Computed values

## InBPSb (P3m1)
PET-MAD-S 1.6 (machine-learned potential) results
C44: 27.91 GPa
Poisson's ratio (Voigt–Reuss–Hill average): 0.268
empirically estimated Vickers hardness: 6.356 GPa
longitudinal sound velocity vl (polycrystalline): 4.998 km s⁻¹
shear sound speed (polycrystalline): 2.814 km s⁻¹
θD^el: 334.0 K

## ZrSiC2 (P63mc)
PET-OMat-S (machine-learned potential) results
C44: 25.80 GPa
Poisson's ratio (Voigt–Reuss–Hill average): 0.344
longitudinal sound velocity vl (polycrystalline): 7.134 km s⁻¹
shear sound speed (polycrystalline): 3.474 km s⁻¹
θD^el: 487.3 K

## CSi9 (R3m)
PET-OMat-S (machine-learned potential) results
C44: 57.95 GPa
Poisson's ratio (Voigt–Reuss–Hill average): 0.238
empirically estimated Vickers hardness: 8.919 GPa
longitudinal sound velocity vl (polycrystalline): 8.473 km s⁻¹
shear sound speed (polycrystalline): 4.967 km s⁻¹
θD^el: 621.4 K

## V (Im-3m)
DFT-LDA results
C44: 9.61 GPa
Poisson's ratio (Voigt–Reuss–Hill average): 0.439
longitudinal sound velocity vl (polycrystalline): 6.000 km s⁻¹
shear sound speed (polycrystalline): 1.984 km s⁻¹
θD^el: 289.2 K
measured: C44 = 43.76 GPa (bcc, single crystal, 300 K), Poisson's ratio = 0.365 (isotropic), longitudinal speed of sound = 6023 m/s, or 6.023 km/s (293 K), transverse speed of sound = 2774 m/s (293 K), Debye temperature = 390 K (bcc, 298 K, calorimetric)

## face-centered cubic Ru
rSCAN results
C44: 253.9 GPa
Poisson's ratio (Voigt–Reuss–Hill average): 0.257
longitudinal sound velocity vl (polycrystalline): 6.906 km s⁻¹
shear sound speed (polycrystalline): 3.947 km s⁻¹
θD^el: 547.4 K
measured: Ru (A3, P63/mmc): Debye temperature = 580 K; Ru (hcp, P63/mmc): Poisson's ratio = 0.251, longitudinal speed of sound = 6530 m/s, or 6.53 km/s (293 K), transverse speed of sound = 3740 m/s

## hexagonal diamond Sn (P63/mmc)
GFN1-xTB (tight binding) results
C44: 17.63 GPa

## cinnabar (HgS)
PET-MAD-S 1.6+D3(BJ) (machine-learned potential) results
C44: 18.20 GPa
Poisson's ratio (Voigt–Reuss–Hill average): 0.282
measured: C44 = 21.4 GPa (cinnabar, single crystal)

## ordered HgSe0.4Te0.6 (I-4m2)
Stillinger-Weber (force field) results
C44: 19.25 GPa
Poisson's ratio (Voigt–Reuss–Hill average): 0.345
longitudinal sound velocity vl (polycrystalline): 2.858 km s⁻¹
shear sound speed (polycrystalline): 1.389 km s⁻¹
θD^el: 147.3 K

## ordered GeS0.5Se0.5 (R-3m)
DFT (PBEsol) results
C44: 72.88 GPa
Poisson's ratio (Voigt–Reuss–Hill average): 0.203
longitudinal sound velocity vl (polycrystalline): 5.098 km s⁻¹
shear sound speed (polycrystalline): 3.114 km s⁻¹
θD^el: 375.7 K

## Li3Fe3PdO8 (R-3m)
PET-OMat-S (machine-learned potential) results
C44: 25.38 GPa
Poisson's ratio (Voigt–Reuss–Hill average): 0.284
longitudinal sound velocity vl (polycrystalline): 6.054 km s⁻¹
shear sound speed (polycrystalline): 3.325 km s⁻¹
θD^el: 508.6 K

## Li2BC2 (I4/mmm)
SevenNet-l3i5 (machine-learned potential) results
C44: 10.61 GPa
Poisson's ratio (Voigt–Reuss–Hill average): 0.327

## Mo3AlC2 (P63/mmc)
PET-OMat-S (machine-learned potential) results
C44: 121.0 GPa
Poisson's ratio (Voigt–Reuss–Hill average): 0.288
longitudinal sound velocity vl (polycrystalline): 6.795 km s⁻¹
shear sound speed (polycrystalline): 3.711 km s⁻¹
θD^el: 532.1 K

## ordered GaTe0.25Se0.5S0.25 (P3m1)
MACE-MPA-0+D3(BJ) (machine-learned potential) results
C44: 9.89 GPa
Poisson's ratio (Voigt–Reuss–Hill average): 0.270

## B2 W0.5Mo0.5
DFT (PBE) results
C44: 122.5 GPa
Poisson's ratio (Voigt–Reuss–Hill average): 0.294
longitudinal sound velocity vl (polycrystalline): 5.654 km s⁻¹
shear sound speed (polycrystalline): 3.054 km s⁻¹
θD^el: 403.0 K

## KCo2Zn9 (P6/mmm)
MACE-MPA-0 (machine-learned potential) results
C44: 26.13 GPa
Poisson's ratio (Voigt–Reuss–Hill average): 0.304
longitudinal sound velocity vl (polycrystalline): 3.223 km s⁻¹
shear sound speed (polycrystalline): 1.711 km s⁻¹
θD^el: 216.7 K

## ordered CdSe0.5Te0.5 (R3m), with the lattice vectors of Hg2SeTe
PET-OMat-S (machine-learned potential) results
C44: 11.94 GPa
Poisson's ratio (Voigt–Reuss–Hill average): 0.319
longitudinal sound velocity vl (polycrystalline): 3.147 km s⁻¹
shear sound speed (polycrystalline): 1.623 km s⁻¹
θD^el: 167.1 K

## ordered Zn0.5Hg0.5Se0.5Te0.5 (R3m)
SevenNet-0 (machine-learned potential) results
C44: 11.59 GPa

## ScCu2InO4 (P-3m1)
SevenNet-l3i5 (machine-learned potential) results
C44: 19.58 GPa
Poisson's ratio (Voigt–Reuss–Hill average): 0.364
longitudinal sound velocity vl (polycrystalline): 5.741 km s⁻¹
shear sound speed (polycrystalline): 2.658 km s⁻¹
θD^el: 373.3 K

## ordered Sn0.25Si0.75 (P3m1)
DFT (PBEsol) results
C44: 35.84 GPa
Poisson's ratio (Voigt–Reuss–Hill average): 0.259
empirically estimated Vickers hardness: 6.383 GPa
longitudinal sound velocity vl (polycrystalline): 5.991 km s⁻¹
shear sound speed (polycrystalline): 3.416 km s⁻¹
θD^el: 396.0 K

## Pd2AuBi (Fm-3m)
DFT (PBEsol) results
C44: 48.75 GPa
Poisson's ratio (Voigt–Reuss–Hill average): 0.416

## defect chalcopyrite ZnGa2Se4
PET-OMAD-S (machine-learned potential) results
C44: 37.30 GPa
Poisson's ratio (Voigt–Reuss–Hill average): 0.230
longitudinal sound velocity vl (polycrystalline): 3.819 km s⁻¹
shear sound speed (polycrystalline): 2.263 km s⁻¹
θD^el: 260.5 K

## PbSi4Ge5 (R3m)
PET-OMat-S (machine-learned potential) results
C44: 30.51 GPa
Poisson's ratio (Voigt–Reuss–Hill average): 0.268
longitudinal sound velocity vl (polycrystalline): 4.663 km s⁻¹
shear sound speed (polycrystalline): 2.627 km s⁻¹
θD^el: 302.2 K

## Fe2CoNi2 (R-3m)
MACE-MPA-0 (machine-learned potential) results
C44: 48.47 GPa

## AuCoSn2 (R3)
PET-OMat-S (machine-learned potential) results
C44: 37.98 GPa
Poisson's ratio (Voigt–Reuss–Hill average): 0.365
longitudinal sound velocity vl (polycrystalline): 3.640 km s⁻¹
shear sound speed (polycrystalline): 1.677 km s⁻¹
θD^el: 206.6 K